DFT results

DFT (PBE) gives GeSiO$_4$ (110) (I4$_1$md, tetragonal) (4.3 Å film) an ionization potential of 8.66 eV. optB88-vdW gives a 2D sheet of ZrSnS$_4$ (P2/m, monoclinic) (2 layers) an ionization potential of 6.65 eV. DFT (PBE) gives AlBN$_2$ (010) (Cm, monoclinic) (5.3 Å film) an ionization potential of 5.02 eV. DFT (PBEsol) predicts that the neutral point defect Va$_\text{Se}$ (site 1 of 2) in a sheet of As$_2$Se$_3$ (30-atom cell) has an ionization potential of 5.24 eV. r2SCAN+D3(BJ)-ATM gives YScInN$_3$ (010) (Imm2, orthorhombic) (4.7 Å film) an ionization potential of 3.88 eV. DFT (r2SCAN) gives Sc$_4$AlGaN$_6$ (010) (C2/m, monoclinic) (13.8 Å film) an ionization potential of 3.42 eV. hybrid DFT (HSE06) predicts that GaAlPSb (11$\bar{2}$0) (P3m1, trigonal) (6.2 Å film) has an ionization potential of 5.48 eV. DFT (PBE) predicts that TiSnO$_4$ (100) (I$\bar{4}$m2, tetragonal) (3.8 Å film) has an ionization potential of 7.63 eV.